Computed values

- the reaction O2* → 2 O* on Rh(211) precovered with 1.7 (Cp) per nm², 1.78 nm² cell: harmonic transition-state theory on optB88-vdW//rev-vdW-DF2 (remark: the same calculation in rev-vdW-DF2 missed its lab check on clean surfaces' barriers; the search may have missed a lower arrangement of the layer) base-10 logarithm of the per-site reverse rate constant in s⁻¹ at 300 °C and unit coverages -9.7
- amorphous In-Ga-Zn oxide (In:Ga:Zn = 2:3:1), O atom (bonded to 1 In, 2 Ga and 1 Zn; 3.64 Å from the defect) at interstitial H (charge +1; as a hydroxyl; nearest metals Ga at 2.5 Å, In at 2.7 Å, In at 2.9 Å, Zn at 3.1 Å and Ga at 3.1 Å): r²SCAN (remark: not checked against measurements; a learned potential made the glass; without the cell's charged background, about 0.2 eV higher per unit of positive charge; with the core hole its sign may differ) initial-state O 1s core-level binding energy shift relative to the O average in the defect-free film 0.35 eV, O 1s BE shift (initial state only, same atom, defective minus pristine) 0.34 eV
- OsSi in Pm-3m, cubic, free-standing 0.83 nm thick (110) film, 4-layer slab at 300 K, current in the [1-10] direction: RPBE on rescaled r²SCAN geometries (remark: not checked against measurements) ballistic conductance per unit width for a Fermi level shift of -0.2 eV 6.78 G₀/nm, ballistic conductance per unit width for a Fermi level shift of -0.1 eV 6.74 G₀/nm, ballistic conductance per unit width for a Fermi level shift of +0.1 eV 5.84 G₀/nm, ballistic conductance per unit width for a Fermi level shift of +0.2 eV 5.15 G₀/nm
- hexagonal La2O3, nitrogen atom occupying an oxygen lattice site complexed with a silicon atom occupying a lanthanum lattice site (N_O–Si_La), charge -2, on the O site with 6 La at 2.73 Å, atom: Si with 2 O at 1.76 Å, 1 N at 1.81 Å and 4 La at 3.20 to 3.25 Å, part of the defect: r²SCAN net Bader charge on Si in the ground state 1.78 e
- rutile TiO2, aluminum atom occupying a titanium lattice site complexed with a magnesium atom occupying a titanium lattice site (Al_Ti–Mg_Ti), in the q = -3 charge state: r²SCAN q_Bader(O) averaged over 2 atoms 1.3 Å from the defect center -1.30 e, q_Bader(O) averaged over 2 atoms 2.4 Å from the defect center -1.25 e, q_Bader(O) averaged over 2 atoms 2.5 Å from the defect center -1.17 e, q_Bader(Ti) averaged over 2 atoms 3.1 Å from the defect center 2.30 e, q_Bader(O) averaged over 2 atoms 3.2 Å from the defect center -1.28 e, q_Bader(O) averaged over 2 atoms 3.3 Å from the defect center -1.19 e
- W in Im-3m, cubic, randomly placed Ti atoms on W sites, c = 6.0/100 per lattice site, no phonons, direction-averaged: PBEsol + Kubo-Greenwood (remark: the extrapolation to zero broadening is over 20% unsure; spin-orbit coupling, which is left out, would probably raise it) ρ_res 6.3 μΩ-cm, residual resistivity per unit defect concentration 1.1 μΩ cm per % of sites
- reaction in water in which HO2⁻ retains its O–O bond while cleaving the Si–O bond of a Si(OH)F2-OSi(OH)3 cluster used to model SiO2, 3 additional explicit water molecules, 1 M etchant, associative mechanism: r²SCAN-D4/SMD//B3LYP-D4 (remark: this method missed its lab check) Gibbs energy of activation at 25 °C taken as the largest increase from the reactants or any preceding minimum on or off the reaction path 64.4 kJ mol⁻¹, common logarithm of the transition-state theory (TST) rate per bond per second in 1 molar etchant at 25 °C 1.5
- OH-covered m-ZrO2(001) with 7.5 nm⁻² bridge-bonded OH, after one-for-one Br-for-OH exchange of 0.9 OH nm⁻², cell area 1.07 nm²: r²SCAN+rVV10 (remark: from a provisional projection) average Zr-O back-bond ICOHP before surface modification (bonds that stay intact, surface Zr that receives 1 added Br) -4.35 eV, ⟨ICOHP⟩ of intact Zr–O backbonds, after modification, surface Zr with 1 added Br -4.48 eV
- ScF3(100) at its sixfold site, reaction Sc* + 3 F* + HCOOH(g) → Sc vacancy + ScF2(HCOO)(g) + HF(g) at a top Sc atom (originally bonded to 6 F), 1.62 nm² cell: ωB97M-V//r²SCAN+rVV10 (remark: r2SCAN+rVV10 missed its lab check on which materials etch; includes a rearrangement of the surface; the vacancy's form may be peculiar to r2SCAN+rVV10) overall energy of reaction per atom etched 4.22 eV
- AlNi in Pm-3m, cubic, Ti-O pair (Ti on Al's site and O off-centre on a vacant Ni site), CsCl-type structure, 108-site supercell, pair separation 1.97 Å, lattice-site separation 2.48 Å, 3 shared host neighbors, O coordinated by 3 Al and 1 Ni: r²SCAN (remark: not checked against measurements; may include binding to the vacancy beside O) pair binding energy (positive when binding is favorable) 0.551 eV
- gas-phase dissociative electron attachment e⁻ + SeMe(NHtBu) → SeMe⁻ + NHtBu: r²SCAN-D4//ωB97X-D3(BJ) (remark: not checked against measurements) thermochemical threshold Eth(0 K) 0.45 eV
- bare (0001)-oriented ruthenium surface, C atom (bonded to 3 H and N; one of 8 alike) of intact adsorbed Ti(NMe2)4, adsorbate coverage of 0.99 per nm²: PBEsol ΔSCF on r²SCAN+rVV10 geometries (remark: not checked against measurements) core-level C 1s binding-energy shift (relative to C bonded to 3 H and N in gaseous Ti(NMe2)4, a mean over 8 such atoms, after adding the adsorbate-free surface's work function) -0.32 eV